Simulation summary

1. wurtzite AlN with Si on 6.25% of the cation sites and compensating vacancies on 2.08% of the cation sites, (0001) film at +1% biaxial strain, one quasi-random Al44Si3N48 cell: HSE06 on r²SCAN+rVV10 geometries (remark: this method missed its lab check) computed band-gap energy (counting any defect levels) 3.96 eV
2. perovskite SrHfO3 with 1 La for Sr and 1 N for O in 8 formula units, lowest arrangement found, stress-free, space group Pm: DFT-PBEsol (remark: not checked against measurements) computed band-gap energy 3.12 eV
3. Sn-doped t-ZrO2 (P42/nmc) with 6.25% cation substitution and 3.12% of O sites vacant, the vacancies left uncompensated, stress-free, one quasi-random Zr30Sn2O62 cell: DFT (LDA) (remark: not checked against measurements) computed band-gap energy (counting any defect levels) 2.64 eV
4. monoclinic (P21/c) Hf0.5Zr0.5O2 with Al on 12.5% and Ge on 6.25% of cation sites and compensating vacancies on 3.12% of O sites, stress-free, one quasi-random Hf13Zr13Al4Ge2O62 cell: hybrid DFT (HSE06) (remark: not checked against measurements) computed band-gap energy (counting any defect levels) 5.20 eV
5. GaN (wurtzite), B content 6.25% of cation sites, stress-free, one quasi-random Ga45B3N48 cell: hybrid DFT (HSE06) (remark: this method missed its lab check) computed band-gap energy (counting any defect levels) 3.40 eV
6. Cd-substituted polar orthorhombic Hf0.5Zr0.5O2 with Cd on 9.38% of cation sites and 4.69% of the O sites vacant to compensate it, stress-free, one quasi-random Zr15Hf14Cd3O61 cell: hybrid DFT (HSE06) (remark: not checked against measurements; the polar phase is strongly distorted; a more distorted form of the stress-free polar phase is lower) computed band-gap energy (counting any defect levels) 4.92 eV
7. manganese-doped o-Hf0.5Zr0.5O2 (Pbcn), dopant content 3.12% of cation sites, compensating oxygen-vacancy content 1.56% of oxygen sites, stress-free, one quasi-random Zr16Hf15MnO63 cell: HSE06 on r²SCAN+rVV10 geometries (remark: not checked against measurements) computed band-gap energy (counting any defect levels) 3.21 eV
8. P21/c monoclinic phase of ZrO2 with Al dopants at 6.25% of cation sites and charge-neutralizing O vacancies at 1.56% of sites, clamped to the polar phase's (001) plane at 0% biaxial strain, in its own lowest orientation, one quasi-random Zr30Al2O63 cell: DFT-PBEsol (remark: not checked against measurements) computed band-gap energy (counting any defect levels) 3.57 eV
9. h-BN-like GaN with 33.3% Sc substitution on the cation sublattice, layers constrained to be planar, stress-free, one quasi-random Ga32Sc16N48 cell: HSE06 on r²SCAN+rVV10 geometries (remark: this method missed its lab check) computed band-gap energy (counting any defect levels) 2.87 eV
10. wurtzite Al0.83Sc0.17N with La on 8.33% of the cation sites, stress-free, one quasi-random Al36Sc8La4N48 cell, uniform polarization reversal through the layered hexagonal structure: HSE06 on r²SCAN+rVV10 geometries computed band-gap energy (at the transition state) 2.67 eV
11. TiO2/SnO2 superlattice (rutile phase, (100) stacking), 3 and 1 cation planes in turn, stress-free, space group P2: HSE06 on r²SCAN+rVV10 geometries (remark: not checked against measurements) computed band-gap energy 3.52 eV
12. polar orthorhombic (Pca21) Hf0.5Zr0.5O2 with Lu on 6.25% of the cation sites and Ta on 6.25% of the cation sites, stress-free, one quasi-random Hf14Zr14Lu2Ta2O64 cell, uniform polarization reversal with the polar and spacer layers swapping roles: HSE06 on r²SCAN+rVV10 geometries (remark: another path to the same state is lower) computed band-gap energy (at the transition state) 5.80 eV
13. perovskite CaTiO3 with 6 Sn for Ti in 8 formula units, one quasi-random cell, stress-free, space group P21: HSE06 on r²SCAN+rVV10 geometries (remark: not checked against measurements) computed band-gap energy 4.73 eV
14. Hf0.5Zr0.5O2 in the tetragonal P42/nmc phase with 3.12% aluminum and 3.12% tantalum substitution on the cation sublattice, stress-free, one quasi-random Hf15Zr15AlTaO64 cell: hybrid DFT (HSE06) (remark: not checked against measurements; the tetragonal cell is distorted, and is tetragonal only on average) computed band-gap energy (counting any defect levels) 5.53 eV
15. antipolar orthorhombic (Pbca) Hf0.5Zr0.5O2 with La on 6.25% of the cation sites and compensating vacancies on 1.56% of the O sites, stress-free, one quasi-random Hf15Zr15La2O63 cell: DFT (LDA) (remark: not checked against measurements) computed band-gap energy (counting any defect levels) 3.55 eV
16. tetragonal (P42/nmc) ZrO2 with Si on 12.5% of the cation sites, with the dopants clustered on neighbouring sites, stress-free, Zr28Si4O64 cell: HSE06 on r²SCAN+rVV10 geometries (remark: not checked against measurements; the tetragonal cell is distorted, and is tetragonal only on average) computed band-gap energy (counting any defect levels) 5.38 eV
17. Pca21-phase Hf0.5Zr0.5O2 doped with 3.12% Al and 3.12% Y (cation-site basis) and containing 1.56% compensating O vacancies (O-site basis), stress-free, one quasi-random Hf15Zr15AlYO63 cell: HSE06 on r²SCAN+rVV10 geometries (remark: not checked against measurements) computed band-gap energy (counting any defect levels) 5.30 eV
18. AlN (wurtzite), Sc content 41.7% of cation sites, (0001) film at -2% biaxial strain, one quasi-random Al28Sc20N48 cell: HSE06 on r²SCAN+rVV10 geometries (remark: this method missed its lab check) computed band-gap energy (counting any defect levels) 4.72 eV
19. Lu-substituted Ga0.75Sc0.25N in the zinc blende structure, with a Lu cation site fraction of 4.17%, stress-free, one quasi-random Ga34Sc12Lu2N48 cell: HSE06 on r²SCAN+rVV10 geometries (remark: this method missed its lab check) computed band-gap energy (counting any defect levels) 3.55 eV
20. wz-GaN:Zn,Si with 25% Zn and 25% Si as percentages of all cation sites, stress-free, one quasi-random Ga24Zn12Si12N48 cell: hybrid DFT (HSE06) (remark: this method missed its lab check) computed band-gap energy (counting any defect levels) 2.72 eV
21. magnesium and titanium co-doped zinc blende AlN, 12.5 at.% Mg and 12.5 at.% Ti on the cation sublattice, stress-free, one quasi-random Al36Mg6Ti6N48 cell: HSE06 on r²SCAN+rVV10 geometries (remark: this method missed its lab check) computed band-gap energy (counting any defect levels) 3.02 eV
22. P21/c monoclinic phase of HfO2 with Ca dopants at 3.12% of cation sites and charge-neutralizing O vacancies at 1.56% of sites, clamped to the polar phase's (111) plane at +2% biaxial strain, in its own lowest orientation, one quasi-random Hf31CaO63 cell: HSE06 on r²SCAN+rVV10 geometries (remark: not checked against measurements) computed band-gap energy (counting any defect levels) 5.26 eV
23. t-HfO2:Sr (P42/nmc) with 3.12% Sr on the cation sublattice and 1.56% charge-compensating V_O on the O sublattice, clamped to the polar phase's (001) plane at -2% biaxial strain, in its own lowest orientation, one quasi-random Hf31SrO63 cell: HSE06 on r²SCAN+rVV10 geometries (remark: not checked against measurements; the tetragonal cell is distorted, and is tetragonal only on average) computed band-gap energy (counting any defect levels) 5.99 eV
24. baddeleyite-type TiO2, stress-free, space group P21/c: HSE06 on r²SCAN+rVV10 geometries (remark: not checked against measurements; the baddeleyite-type cell is probably only metastable; the baddeleyite-type cell's phonons weren't tested) computed band-gap energy 3.82 eV